Q: What does PBE give for Ba3Si6N2O12 in P-3?
A: The effective mass of electrons is 0.48 m_e.

Q: What does PBE+D3(BJ) give for Mo1 S3 Se1 V1 in P3m1?
A: The total magnetic moment per atom is 0.12 μB/atom.

Task: estimate the r²SCAN result for Cu2NiAs2O7 in C2/c.
Answer: total magnetic moment per atom 0.00 μB/atom

Task: estimate the HSE06+D3(BJ) result for Ga1 N1 in P-6m2.
Answer: calculated energy gap 0.00 eV
As measured, Ga1 N1 (wurtzite, P63mc) has a band gap of 3.42 eV (300 K).